DFT results

La2CoRh4P3 in No. 115 by r²SCAN → mean Bader basin volume (La) 19.4 Å³, mean Bader basin volume (Co) 12.2 Å³, mean Bader basin volume (Rh) 17.4 Å³, mean Bader basin volume (P) 16.2 Å³
Zr4MnBi in No. 62 by r²SCAN → electrons per atom (filled shells, Bi 6p) 3.6, band centre from the Fermi level (filled shells, Bi 6p) -3.43 eV
Ca2Mg2PuN4 in C2/m by HSE06 → calculated least direct gap 1.61 eV
In7Sn4Bi in No. 12 by r²SCAN → interband ε2 (0.5 eV) 135, interband ε2 (0.75 eV) 81, interband ε2 (1 eV) 58, interband ε2 (1.25 eV) 46, interband ε2 (1.5 eV) 40, interband ε2 (2 eV) 27